Within DFT (r2SCAN), the (311) surface of L12 Ni3Ge in Pm-3m (6.4 Å film) is found to have a theoretical band gap of 0.00 eV.